Calculated properties

We ran DFT-r2SCAN on tetragonal intermetallic Zr2Ga (#140) and found that its average on-site force constant of Zr is 117 N/m and its average on-site force constant of Ga is 123 N/m.
We ran r2SCAN+rVV10 on monoclinic C4H5FO2 (#14) and found that its average on-site force constant of C is 829 N/m, its average on-site force constant of H is 234 N/m, its average on-site force constant of O is 524 N/m and its average on-site force constant of F is 212 N/m.
When cubic intermetallic Sc2Ni (#227) is calculated with DFT-r2SCAN, the average on-site force constant of Sc is 103 N/m and the average on-site force constant of Ni is 61 N/m.
We ran DFT-r2SCAN on fcc palladium and found that its average on-site force constant of Pd is 135 N/m.
When cubic vanadium cobalt boride V3Co20B6 (#225) is calculated with DFT-r2SCAN, the average on-site force constant of V is 128 N/m, the average on-site force constant of Co is 205 N/m and the average on-site force constant of B is 181 N/m.
We ran DFT-r2SCAN on hexagonal Ba3O26Si4Ta6 (#189) and found that its average on-site force constant of Ba is 86 N/m, its average on-site force constant of Ta is 504 N/m, its average on-site force constant of Si is 757 N/m and its average on-site force constant of O is 279 N/m.
We ran r2SCAN+rVV10 on Cs2LiScI6 (P-3m1) and found that its average on-site force constant of Cs is 14 N/m, its average on-site force constant of Li is 21 N/m, its average on-site force constant of Sc is 106 N/m and its average on-site force constant of I is 46 N/m.
When orthorhombic DyIS (#59) is calculated with r2SCAN+rVV10, the average on-site force constant of Dy is 138 N/m, the average on-site force constant of S is 118 N/m and the average on-site force constant of I is 56 N/m.
When orthorhombic CaMgO2 (calcium magnesium dioxide) (#59) is calculated with DFT-r2SCAN, the average on-site force constant of Ca is 190 N/m, the average on-site force constant of Mg is 137 N/m and the average on-site force constant of O is 152 N/m.
When triclinic GdWO4Br (gadolinium bromide tungstate) (#2) is calculated with DFT-r2SCAN, the average on-site force constant of Gd is 176 N/m, the average on-site force constant of W is 1037 N/m, the average on-site force constant of O is 273 N/m and the average on-site force constant of Br is 57 N/m.
When monoclinic silver magnesium indium sulfide AgMg2InS4 (#8) is calculated with DFT-r2SCAN, the average on-site force constant of Ag is 49 N/m, the average on-site force constant of Mg is 107 N/m, the average on-site force constant of In is 155 N/m and the average on-site force constant of S is 126 N/m.
We ran r2SCAN+U on rhombohedral calcium manganese tungsten oxide Ca2MnWO6 (#146) and found that its average on-site force constant of Ca is 124 N/m, its average on-site force constant of Mn is 147 N/m, its average on-site force constant of W is 623 N/m and its average on-site force constant of O is 201 N/m.
When cubic Al4AsSb3 (#215) is calculated with r2SCAN+rVV10, the average on-site force constant of Al is 138 N/m, the average on-site force constant of Sb is 155 N/m and the average on-site force constant of As is 149 N/m.
When monoclinic cesium strontium uranium telluride Cs3Sr2UTe6 (#12) is calculated with r2SCAN+rVV10, the average on-site force constant of Cs is 27 N/m, the average on-site force constant of Sr is 63 N/m, the average on-site force constant of U is 167 N/m and the average on-site force constant of Te is 64 N/m.
We ran DFT-r2SCAN on tetragonal intermetallic OsGa3 (#136) and found that its average on-site force constant of Os is 337 N/m and its average on-site force constant of Ga is 137 N/m.
We ran DFT-r2SCAN on hexagonal N2SZr2 (#194) and found that its average on-site force constant of Zr is 290 N/m, its average on-site force constant of N is 250 N/m and its average on-site force constant of S is 127 N/m.
When monoclinic AsBrS (#14) is calculated with r2SCAN+rVV10, the average on-site force constant of As is 160 N/m, the average on-site force constant of S is 136 N/m and the average on-site force constant of Br is 60 N/m.
We ran DFT-r2SCAN on cubic titanium manganese iridium silicide TiMnIrSi (#216) and found that its average on-site force constant of Ti is 255 N/m, its average on-site force constant of Mn is 217 N/m, its average on-site force constant of Ir is 284 N/m and its average on-site force constant of Si is 163 N/m.
When Rb2TiTeO6 (R3) is calculated with DFT-r2SCAN, the average on-site force constant of Rb is 61 N/m, the average on-site force constant of Ti is 352 N/m, the average on-site force constant of Te is 688 N/m and the average on-site force constant of O is 214 N/m.
We ran DFT-r2SCAN on B-vanadia (#15) and found that its average on-site force constant of V is 524 N/m and its average on-site force constant of O is 247 N/m.
When trigonal Ag2FeO8RbV2 (#147) is calculated with r2SCAN+U, the average on-site force constant of Rb is 40 N/m, the average on-site force constant of Ag is 55 N/m, the average on-site force constant of Fe is 205 N/m, the average on-site force constant of V is 736 N/m and the average on-site force constant of O is 221 N/m.
We ran DFT-r2SCAN on monoclinic BaCuP3Si2 (#11) and found that its average on-site force constant of Ba is 49 N/m, its average on-site force constant of Cu is 73 N/m, its average on-site force constant of Si is 227 N/m and its average on-site force constant of P is 161 N/m.
When monoclinic sodium niobium sulfide NaNbS6 (#9) is calculated with DFT-r2SCAN, the average on-site force constant of Na is 19 N/m, the average on-site force constant of Nb is 319 N/m and the average on-site force constant of S is 160 N/m.
We ran DFT-r2SCAN on β′-AgZn (Pm-3m) and found that its average on-site force constant of Ag is 72 N/m and its average on-site force constant of Zn is 69 N/m.
We ran r2SCAN+U on monoclinic MnAsO4 (manganese(III) arsenate) (#14) and found that its average on-site force constant of Mn is 318 N/m, its average on-site force constant of As is 741 N/m and its average on-site force constant of O is 274 N/m.
We ran DFT-r2SCAN on tetragonal lanthanum iridium germanide LaIrGe (#109) and found that its average on-site force constant of La is 75 N/m, its average on-site force constant of Ir is 131 N/m and its average on-site force constant of Ge is 154 N/m.
We ran DFT-r2SCAN on ilmenite-type CuVO3 (R-3) and found that its average on-site force constant of Cu is 86 N/m, its average on-site force constant of V is 429 N/m and its average on-site force constant of O is 204 N/m.
When YbBi2O4Br (P4/mmm) is calculated with DFT-r2SCAN, the average on-site force constant of Yb is 186 N/m, the average on-site force constant of Bi is 216 N/m, the average on-site force constant of O is 157 N/m and the average on-site force constant of Br is 37 N/m.
When Na2Er2B2TeO10 (P21/c) is calculated with DFT-r2SCAN, the average on-site force constant of Na is 43 N/m, the average on-site force constant of Er is 265 N/m, the average on-site force constant of B is 625 N/m, the average on-site force constant of Te is 770 N/m and the average on-site force constant of O is 291 N/m.
When pyrite-type GeN2 is calculated with DFT-r2SCAN, the average on-site force constant of Ge is 359 N/m and the average on-site force constant of N is 398 N/m.
When monoclinic YSi2 (yttrium disilicide) (#12) is calculated with DFT-r2SCAN, the average on-site force constant of Y is 128 N/m and the average on-site force constant of Si is 152 N/m.
We ran DFT-r2SCAN on cubic cobalt manganese telluride Co3MnTe4 (#215) and found that its average on-site force constant of Co is 101 N/m, its average on-site force constant of Mn is 108 N/m and its average on-site force constant of Te is 110 N/m.